Calculated properties

the reaction Ru(PhEt)(chd)* + O* → Ru(cyclo[C(CHCH3)CHCHCHCHCH])(chd)* + OH* on Ru(0001) precovered with 5.0 O per nm², 1.59 nm² cell, PhEt: ethylbenzene, chd: 1,3-cyclohexadiene
functional: optB88-vdW//rev-vdW-DF2
remark: the same calculation in rev-vdW-DF2 missed its lab check on clean surfaces' barriers
ETS − EIS, with the reactants adsorbed separately as the initial state: 1.47 eV

HCN* → CH* + N* on Cu(111)
functional: harmonic transition-state theory on optB88-vdW//rev-vdW-DF2
remark: the same calculation in rev-vdW-DF2 missed its lab check on barriers
log10 of the forward rate coefficient in s⁻¹ at 200 °C: -14.0
log10 of the forward rate coefficient in s⁻¹ at 300 °C: -9.7
log10 of the forward rate coefficient in s⁻¹ at 400 °C: -6.7
log10 of the reverse rate constant in s⁻¹ at 300 °C, per site at unit coverages: 7.9
log₁₀ of the surface reaction probability per collision from the gas phase at 300 °C: -21.7

OH-terminated a-WO3 (4.1 OH/nm²) as a model for tungsten native oxide, reaction [C2H3O2]* + HfCl4 → Cl* + [C2H3O2]HfCl3 at a full inhibitor layer of acetic acid (bound by AcOH + OH* → C2H3O2* + H2O; 3.4 per nm²), less one molecule per cell,, 1.46 nm² surface unit cell, gas-phase pressure of 10 Pa
functional: transition-state theory on r²SCAN+rVV10
remark: not checked against measurements; a structure isn't fully relaxed; from a constrained structure, not a true saddle; in the adsorbed product the ligand only bridges to the surface; one patch of a glass that a learned potential made; with estimated vibrations
lg(r_net / s⁻¹) per site, competing pathways excluded, T = 150 °C: -2.1
lg(r_net / s⁻¹) per site, competing pathways excluded, T = 250 °C: 0.8
lg(r_net / s⁻¹) per site, competing pathways excluded, T = 350 °C: 1.4

amorphous InGaZnO4, O atom (bonded to 4 Zn at 1.94 to 2.11 Å), defect-free, quenched sample 2
functional: r2SCAN
remark: such values missed their lab check; a learned potential made the glass
nuclear quadrupole coupling constant C_Q of ¹⁷O: 1.69 MHz
EFG asymmetry parameter η: 0.78

reaction Si2H6* → 2 SiH3* on Sc/Si-terminated ScSi(010) (axes c < a < b)
functional: optB88-vdW//rev-vdW-DF2
remark: the same calculation in rev-vdW-DF2 missed its lab check; the barrier may be too low, as DFT didn't follow the whole path; an earlier saddle may be higher; the saddle is mainly another motion than the bond's breaking
ETS − EIS, with the adsorbed reactant as initial state: 0.52 eV
TS energy vs. gas-phase reactant: -1.36 eV

gaseous MnOCl⁻, sextet, anion of: chlorooxomanganese
functional: ωB97X-D3(BJ)
zero-point energy correction: 0.084 eV

bare (110) face of tungsten, reaction Ru(EtCp)2 → C14H17Ru* + H* (by C-H scission; Ru(EtCp)2 = bis(ethylcyclopentadienyl)ruthenium) at a full inhibitor layer of acetylacetone (enol) (bound by Hacac → C5H7O2* + ½ H2; 2.7 per nm²), 1.48 nm² surface unit cell
functional: r²SCAN+rVV10
remark: not checked against measurements
energy of the adsorbed products relative to the separated reactants: 0.58 eV

CuAu-ordered GaAlAs2 (P-4m2), Ge substituting for Al (Ge_Al), atomically ordered alloy, growth limit most favourable to defect formation, germanium and aluminum chemical potentials of 0 and -1.13 eV, respectively, measured from the elements
functional: r²SCAN with HSE06 band edges
remark: not checked against measurements
ΔEf(q = +1) with the Fermi energy at the VBM: -0.57 eV
ΔEf(q = -1) with the Fermi energy at the VBM: 3.06 eV
energy of defect formation with the Fermi level at the gap centre: 0.35 eV

lone Mo adatom on a suspended h-BN sheet, one layer thick, with a tetravacancy of one N and its three neighbours, its 6 edge atoms each saturated with one H
functional: HSE06+rVV10 on r²SCAN+rVV10 geometries
remark: the same calculation in r2SCAN+rVV10 missed its lab check; a lower state that displaces an atom of the sheet isn't counted
binding energy at the most stable site, relative to the free atom (positive = bound): 0.29 eV
most favourable site energy, adatom on the perfect sheet taken as zero: -0.05 eV

amorphous In-Ga oxide (In:Ga = 3:1), In atom (bonded to 6 O at 2.10 to 2.42 Å), defect-free, quenched sample 3
functional: r2SCAN
remark: such values missed their lab check, which had only other elements; a learned potential made the glass
¹¹⁵In quadrupolar coupling constant C_Q: 198 MHz
EFG asymmetry parameter η: 0.56

wurtzite-type AlN with La substituting 25% of the cations in c-axis-oriented columns, stress-free Al36La12N48 supercell, coherent polarization reversal via the layered hexagonal structure
functional: r²SCAN+rVV10
V‡ per cation site: 26.75 Å3
axial ratio c/a at the transition state: 1.120
theoretical bandgap energy (at the transition state): 1.4 eV

amorphous TiO2 with 4.1 OH/nm², reaction MoCl5 → MoCl4* + Cl* at a full inhibitor layer of aniline (bound by aniline + OH* → C6H6N* + H2O; 2.7 per nm²), 1.46 nm² surface unit cell, gas-phase pressure of 10 Pa
functional: transition-state theory on optB88-vdW//r²SCAN+rVV10
remark: not checked against measurements; its electronic state is in doubt; one patch of a glass that a learned potential made; the product can fall back, so it assumes a further step that takes 1 s; with estimated vibrations
lg(r_net / s⁻¹) per site, competing pathways excluded, T = 250 °C: 3.7
lg(r_net / s⁻¹) per site, competing pathways excluded, T = 400 °C: 0.0
lg(r_net / s⁻¹) per site, competing pathways excluded, T = 550 °C: -2.6

cubic CoAl (Pm-3m), freestanding [100]-oriented nanowire, 0.45 nm in diameter,, Al2Co2 per period, 4 atoms in total
functional: r²SCAN on rescaled PBEsol geometries
density of states at the Fermi level: 0.440 states/(eV atom)

ScAl (Pm-3m), interstitial H, under 1 bar of H2, if no compound forms
functional: PBEsol on rescaled r²SCAN geometries
remark: not checked against measurements
common logarithm of the equilibrium H-to-host atom ratio in solid solution at 100 °C: -3.8
common logarithm of the equilibrium H-to-host atom ratio in solid solution at 400 °C: -3.5
common logarithm of the equilibrium H-to-host atom ratio in solid solution at 800 °C: -3.3

gas-phase dissociation SnMe2(OMe)2 → SnMe(OMe)2 + CH3
functional: ωB97M-V//ωB97X-D3(BJ)
remark: not checked against measurements
D_0: 2.91 eV

chalcopyrite TlCuSe2, r2SCAN lattice parameters and atomic positions
functional: LAK
remark: its Fermi surface is small, so slight doping could change this greatly; it has a gap, or nearly one, in some functional, so may be no metal
average Fermi velocity: 2.76 ×10⁵ m/s

β-Ga2O3:Sn (C2/m, [Sn] = 9.5×10²⁰ cm⁻³, on 2.5% of Ga sites), ordered array of neutral impurities, 6 nearest-neighbor O, pure host's r2SCAN lattice, spin-orbit coupling neglected
functional: TASK on r²SCAN geometries
remark: the same calculation in HSE06 missed its lab check
Fermi level relative to the valence band maximum: 4.914 eV
shift of the absorption edge to higher energy: 0.867 eV
conduction-electron optical mass m_opt: 0.443 m0
ωp (unscreened): 1.72 eV

gas-phase dissociative ionization e⁻ + Zn(allyl)Me → Zn(allyl) + CH3⁺ + 2 e⁻
functional: CCSD(T)//ωB97X-D3(BJ)
remark: not checked against measurements
0 K thermochemical threshold energy: 12.93 eV

NiAl(110) (clean surface), C atom (bonded to O and Cr; one of 4 alike) of intact adsorbed Cr(CO)6, surface concentration Γ = 1.08 nm⁻²
functional: RPBE ΔSCF on r²SCAN+rVV10 geometries
remark: not checked against measurements; at best metastable, as a reacted form is lower
carbon 1s binding energy plus the work function of the adsorbate-free surface, relative to the 1s binding energy of carbon bonded to oxygen and chromium in Cr(CO)6 vapor: -2.49 eV

gaseous trimethylbismuth (BiMe3), Bi atom (bonded to 3 C), free molecule
functional: r²SCAN on r²SCAN+rVV10 geometries
Bader charge on Bi in the ground state: 0.92 e
QTAIM charge of Bi in the presence of the core hole, including the hole's charge: 1.16 e

4H-SiC, vacancy-O pair (V_Si–O_i), 4H polytype, charge +1, spin 1/2, on the hexagonal site of Si, about Cs symmetry, nucleus: C with 4 Si at 1.88 to 1.89 Å, 2.89 Å from the atom with the most spin
functional: PBEsol on HSE06 geometries
remark: a lower, rearranged state exists
A_iso(¹³C): 11.8 MHz
dipolar ¹³C hyperfine coupling constant T (A∥ = a_iso + 2T): 4.95 MHz
Voronoi spin population of the atom: 0.046 electrons

gas-phase adduct of WO2Cl2 with HCOOH preceding protonolysis to WO2(HCOO)Cl and HCl, singlet state
functional: ωB97X-D3(BJ)
hydrogen–chlorine distance for the bond that the reaction forms: 4.00 angstrom
Mayer bond order of the H–Cl bond formed in the reaction: 0.00

In-Ga-Zn oxide (amorphous, 3:1:2 metal atomic ratio), In atom (neighbours O at 2.09, 2.09, 2.15, 2.19 and 2.26 Å; nearest metal Zn at 2.96 Å; 4.9 Å from the defect) at an O vacancy (charge +1; the missing O was bonded to 2 In, 1 Ga and 1 Zn; nearest metals Ga at 1.8 Å, In at 2.2 Å, In at 2.6 Å, Zn at 2.7 Å and Ga at 3.7 Å)
functional: r2SCAN
remark: not checked against measurements; a learned potential made the glass; it may ionize in a larger cell; this method's Ga and In couplings were 30 to 70% too small in two measured radicals; the isotropic part lacks core polarization; this form is never the stable one in HSE06
¹¹⁵In Fermi contact hyperfine coupling: 50.6 MHz
¹¹⁵In hyperfine coupling tensor principal component (smallest in magnitude): 49.9 MHz
middle eigenvalue of the In-115 hyperfine matrix (ordered by magnitude): 50.0 MHz
A_max(¹¹⁵In) (hyperfine principal value of largest magnitude): 52.0 MHz

amorphous In2O3, O atom (bonded to 4 In at 2.08 to 2.52 Å), defect-free, quenched sample 2
functional: r²SCAN with semicore states
remark: such values missed their lab check; a learned potential made the glass
nuclear quadrupole coupling constant C_Q of ¹⁷O: -3.52 MHz

silicon ad-atom on a single freestanding sheet of 2H-phase MoS2
functional: rev-vdW-DF2
remark: such values missed their lab check
double donor level (+1/+2) above Ev: 0.12 eV
double donor level (+1/+2) below Ec: 1.61 eV
(+2/+1) transition level referenced to vacuum: -6.04 eV
donor level (0/+1) above Ev: 0.93 eV
donor level (0/+1) below Ec: 0.80 eV
(+1/0) transition level referenced to vacuum: -5.23 eV

clean strained-Si (001) surface (2×1, +1.5% in-plane strain), reaction Al (second layer) + Si (top layer) → Al (top layer) + Si (second layer) (direct exchange between the top two layers; the two bonded atoms swap places directly, with no adatom or vacancy to help), surface cell area 2.44 nm²
functional: transition-state theory on RPBE//r²SCAN+rVV10
remark: not checked against measurements; a bare dimer is flat rather than buckled in some state; on this stretched face a flat dimer may be lower
decadic logarithm of the kinetic constant for passing over the barrier, k in s⁻¹, at 400 °C: 3.4
decadic logarithm of the kinetic constant for passing over the barrier, k in s⁻¹, at 600 °C: 5.8
decadic logarithm of the kinetic constant for passing over the barrier, k in s⁻¹, at 800 °C: 7.3
decadic logarithm of the kinetic constant for passing over the barrier, k in s⁻¹, at 1000 °C: 8.3

rutile GeO2, Si-H pair (Si_Ge–H_i), charge +1, atom: Ge with 6 O at 1.83 to 2.02 Å, 2.4 Å from the defect
functional: r²SCAN ΔSCF
remark: such values missed their lab check
Ge 2p core-electron binding energy shift (ΔCEBE) relative to the pristine lattice: 0.55 eV
Ge 2p initial-state CLS vs. defect-free bulk: 0.57 eV
ΔEB(Ge 2p) due to final-state effects (vs. the pristine host): -0.02 eV

amorphous Si3N4 with 4.3 NH2 and 4.3 NH per nm², reaction [C11H19O2]* + MoO2Cl2 → Cl* + [C11H19O2]MoO2Cl at a full inhibitor layer of 2,2,6,6-tetramethyl-3,5-heptanedione (enol) (bound by Hthd + NH2* → C11H19O2* + NH3; 1.7 per nm²), less one molecule per cell,, 1.16 nm² cell
functional: r²SCAN+rVV10
remark: not checked against measurements; its edge-sharing tetrahedra may be unusually reactive; one patch of a glass that a learned potential made; the reference layer relaxed to a lower form; the slab has a lower form
ETS − E(separated reactants): 1.78 eV
reaction barrier from the adsorbed state: 2.86 eV
energy of the adsorbed products relative to the separated reactants: -1.20 eV
overall energy change of reaction from isolated reactants to isolated products: -0.03 eV

aq. reaction forming P(O)F(OH)2 plus H3PO4 from HF plus P(O)(OH)2(OP(O)(OH)2), undissociated species, c = 1 mol/L, pure H2O as implicit solvent only
functional: r²SCAN-D4/SMD//B3LYP-D4
remark: checked against only a few measurements; the continuum hydrates HF too weakly
reaction Gibbs energy ΔrG at 25 °C: -38.3 kJ/mol

Mo(110)-(2×1)-O (θ = 1/2, 3-fold hollow sites), Mo atom (in C5MoO5; bonded to 5 C, and to O of the surface) of reacted Mo(CO)6 (split into C5MoO5 (on Mo and O) and CO (on Mo)), surface concentration Γ = 0.89 nm⁻²
functional: RPBE ΔSCF on r²SCAN+rVV10 geometries
remark: not checked against measurements; other products may be lower; less sure for a transition metal in a compound
Mo 3d5/2 binding energy plus the adsorbate-free surface's work function minus the 3d5/2 binding energy of Mo bonded to 6 C in gaseous molybdenum hexacarbonyl: -1.62 eV

SiO2 on the basal planes of 4H-SiC, O atom (bonded to 2 Si at 1.63 to 1.64 Å with an angle of 148°; 5.5 Å into the amorphous SiO2 from the interface at the Si face (0001) of 4H-SiC) in a stack
functional: PBEsol ΔSCF on HSE06 geometries
remark: atoms' shifts narrowly missed their lab check; one small model of the interface
O 1s core-electron binding energy shift (ΔCEBE), with the a-SiO2 interior average set to zero: 0.10 eV
initial-state component of the oxygen 1s chemical shift from the mean peak position inside the amorphous SiO2: 0.18 eV
final-state screening component of the O 1s XPS shift from the mean line in the bulk-like region of the amorphous SiO2: -0.08 eV

aqueous-phase Si–O bond scission in the SiO2 cluster model Si(OSiH3)2(OH)-OSiH3 by HF in the presence of HCl, 3 additional explicit water molecules, 1 M preassociated etchant, alternative associative pathway, not the lowest path found
functional: ωB97M-V/C-PCM//B3LYP-D4
remark: this method missed its lab check; a structure keeps a stray imaginary mode
Gibbs free energy barrier at 25 °C (largest rise from the reactants or any preceding minimum): 70.3 kJ/mol